ErLiSe2 in R-3m, No. 166 / r²SCAN / m*_DOS (electrons): 1.2 m0 / effective density of states in the conduction band at room temperature: 3.1e+19 cm^-3 / ΔE to next CB: 2.53 eV / hole effective mass m_p*: 0.78 m0 / hole density-of-states effective mass: 2.2 m0 / VB effective density of states at room temperature: 8.4e+19 cm^-3
ordered GeTe0.75Se0.25 in P2/c, No. 13 / r2SCAN+rVV10 / m*_DOS (electrons): 0.51 m0 / effective density of states in the conduction band at room temperature: 9.2e+18 cm^-3 / ΔE to next CB: 0.00 eV / hole effective mass m_p*: 0.083 m0 / hole density-of-states effective mass: 0.16 m0 / VB effective density of states at room temperature: 1.6e+18 cm^-3
C14H10N2O in P-1, No. 2 / r2SCAN+rVV10 / m*_DOS (electrons): 6.0 m0 / effective density of states in the conduction band at room temperature: 3.7e+20 cm^-3 / ΔE to next CB: 0.06 eV / hole effective mass m_p*: 10 m0 / hole density-of-states effective mass: 7.6 m0 / VB effective density of states at room temperature: 5.2e+20 cm^-3
NbW3P6O24 in P1, No. 1 / r2SCAN+U / m*_DOS (electrons): 2.4 m0 / effective density of states in the conduction band at room temperature: 9.2e+19 cm^-3 / gap to the next-higher conduction band in the same spin channel: 0.04 eV / energy separation to the opposite-spin conduction band minimum: 0.42 eV / hole effective mass m_p*: 28 m0 / hole density-of-states effective mass: 10 m0
NaLi2Nb3N6 in C2/m / r²SCAN / m*_DOS (electrons): 1.5 m0 / effective density of states in the conduction band at room temperature: 4.6e+19 cm^-3 / ΔE to next CB: 0.43 eV / hole effective mass m_p*: 0.48 m0 / hole density-of-states effective mass: 1.5 m0 / VB effective density of states at room temperature: 4.6e+19 cm^-3
Na3NdTb2Se6 in C2/m / r2SCAN+rVV10 / m*_DOS (electrons): 1.3 m0 / effective density of states in the conduction band at room temperature: 3.6e+19 cm^-3 / ΔE to next CB: 0.37 eV / hole effective mass m_p*: 0.93 m0 / hole density-of-states effective mass: 1.7 m0 / VB effective density of states at room temperature: 5.7e+19 cm^-3
RhF3 in Cmc2_1, No. 36 / r²SCAN / m*_DOS (electrons): 3.0 m0 / effective density of states in the conduction band at room temperature: 1.3e+20 cm^-3 / ΔE to next CB: 0.00 eV / hole effective mass m_p*: 4.7 m0 / hole density-of-states effective mass: 7.1 m0 / VB effective density of states at room temperature: 4.8e+20 cm^-3
PuScNa2O6 in R-3, No. 148 / r²SCAN / m*_DOS (electrons): 7.2 m0 / effective density of states in the conduction band at room temperature: 4.9e+20 cm^-3 / gap to the next-higher conduction band in the same spin channel: 0.00 eV / hole effective mass m_p*: 3.2 m0 / hole density-of-states effective mass: 10 m0 / VB effective density of states at room temperature: 8.1e+20 cm^-3
ordered Cs0.5Rb0.25K0.25F in P2/m, No. 10 / r²SCAN / m*_DOS (electrons): 0.46 m0 / effective density of states in the conduction band at room temperature: 7.8e+18 cm^-3 / ΔE to next CB: 0.26 eV / hole effective mass m_p*: 4.0 m0 / hole density-of-states effective mass: 9.2 m0 / VB effective density of states at room temperature: 7e+20 cm^-3
Sn2KCs2F7 in C2/m, No. 12 / r²SCAN / m*_DOS (electrons): 0.68 m0 / effective density of states in the conduction band at room temperature: 1.4e+19 cm^-3 / ΔE to next CB: 0.75 eV / hole effective mass m_p*: 3.0 m0 / hole density-of-states effective mass: 2.8 m0 / VB effective density of states at room temperature: 1.2e+20 cm^-3
U2AcK3O9 in P-3m1, No. 164 / r²SCAN / m*_DOS (electrons): 24 m0 / effective density of states in the conduction band at room temperature: 2.9e+21 cm^-3 / ΔE to next CB: 0.00 eV / hole effective mass m_p*: 1.0 m0 / hole density-of-states effective mass: 2.5 m0 / VB effective density of states at room temperature: 1e+20 cm^-3
C11H8AuCl2N in Cc, No. 9 / r2SCAN+rVV10 / m*_DOS (electrons): 5.5 m0 / effective density of states in the conduction band at room temperature: 3.2e+20 cm^-3 / ΔE to next CB: 0.00 eV / hole effective mass m_p*: 8.5 m0 / hole density-of-states effective mass: 8.7 m0 / VB effective density of states at room temperature: 6.4e+20 cm^-3
ZrAc2P2N6 in R-3m, No. 166 / r²SCAN / m*_DOS (electrons): 1.3 m0 / effective density of states in the conduction band at room temperature: 3.5e+19 cm^-3 / ΔE to next CB: 0.00 eV / hole effective mass m_p*: 0.77 m0 / hole density-of-states effective mass: 0.86 m0 / VB effective density of states at room temperature: 2e+19 cm^-3
TbCeNa2Se4 in P2/m, No. 10 / r2SCAN+rVV10 / m*_DOS (electrons): 0.64 m0 / effective density of states in the conduction band at room temperature: 1.3e+19 cm^-3 / gap to the next-higher conduction band in the same spin channel: 0.03 eV / energy separation to the opposite-spin conduction band minimum: 0.09 eV / hole density-of-states effective mass: 15 m0 / VB effective density of states at room temperature: 1.5e+21 cm^-3
C8H14N4O in P-1, No. 2 / r2SCAN+rVV10 / m*_DOS (electrons): 10 m0 / effective density of states in the conduction band at room temperature: 8.1e+20 cm^-3 / ΔE to next CB: 0.12 eV / hole effective mass m_p*: 7.8 m0 / hole density-of-states effective mass: 6.1 m0 / VB effective density of states at room temperature: 3.8e+20 cm^-3
W2AgErO8 in C2/m, No. 12 / r²SCAN / m*_DOS (electrons): 5.8 m0 / effective density of states in the conduction band at room temperature: 3.5e+20 cm^-3 / ΔE to next CB: 0.07 eV / hole effective mass m_p*: 3.1 m0 / hole density-of-states effective mass: 5.8 m0 / VB effective density of states at room temperature: 3.5e+20 cm^-3
La2O2(O2) in Amm2 / r²SCAN / m*_DOS (electrons): 0.90 m0 / effective density of states in the conduction band at room temperature: 2.1e+19 cm^-3 / ΔE to next CB: 1.26 eV / hole effective mass m_p*: 1.5 m0 / hole density-of-states effective mass: 1.5 m0 / VB effective density of states at room temperature: 4.7e+19 cm^-3
K3PmHo2Se6 in C2/m / r2SCAN+rVV10 / m*_DOS (electrons): 1.4 m0 / effective density of states in the conduction band at room temperature: 3.9e+19 cm^-3 / ΔE to next CB: 0.37 eV / hole effective mass m_p*: 0.70 m0 / hole density-of-states effective mass: 1.3 m0 / VB effective density of states at room temperature: 3.8e+19 cm^-3
HoCrO4 in I41/a / r2SCAN+U / m*_DOS (electrons): 2.3 m0 / effective density of states in the conduction band at room temperature: 9e+19 cm^-3 / gap to the next-higher conduction band in the same spin channel: 0.98 eV / hole effective mass m_p*: 5.2 m0 / hole density-of-states effective mass: 12 m0 / VB effective density of states at room temperature: 1.1e+21 cm^-3
La2ScAlO6 in P21/c / r²SCAN / m*_DOS (electrons): 4.4 m0 / effective density of states in the conduction band at room temperature: 2.3e+20 cm^-3 / ΔE to next CB: 0.01 eV / hole effective mass m_p*: 2.0 m0 / hole density-of-states effective mass: 3.5 m0 / VB effective density of states at room temperature: 1.7e+20 cm^-3
BiAc3Cs4S8 in R-3m, No. 166 / r2SCAN+rVV10 / m*_DOS (electrons): 0.99 m0 / effective density of states in the conduction band at room temperature: 2.5e+19 cm^-3 / ΔE to next CB: 0.00 eV / hole effective mass m_p*: 1.6 m0 / hole density-of-states effective mass: 4.9 m0 / VB effective density of states at room temperature: 2.7e+20 cm^-3
PbLi2Cs2Br6 in C2/m, No. 12 / r2SCAN+rVV10 / m*_DOS (electrons): 1.4 m0 / effective density of states in the conduction band at room temperature: 4.3e+19 cm^-3 / ΔE to next CB: 0.36 eV / hole effective mass m_p*: 1.8 m0 / hole density-of-states effective mass: 3.3 m0 / VB effective density of states at room temperature: 1.5e+20 cm^-3
ScCm2TaO7 in Imma, No. 74 / r²SCAN / m*_DOS (electrons): 0.78 m0 / effective density of states in the conduction band at room temperature: 1.7e+19 cm^-3 / gap to the next-higher conduction band in the same spin channel: 0.08 eV / hole effective mass m_p*: 6.9 m0 / hole density-of-states effective mass: 8.9 m0 / VB effective density of states at room temperature: 6.6e+20 cm^-3
C17H18O5 in C2, No. 5 / r2SCAN+rVV10 / m*_DOS (electrons): 15 m0 / effective density of states in the conduction band at room temperature: 1.5e+21 cm^-3 / ΔE to next CB: 0.00 eV / hole density-of-states effective mass: 18 m0 / VB effective density of states at room temperature: 1.9e+21 cm^-3 / VB1–VB2 splitting: 0.00 eV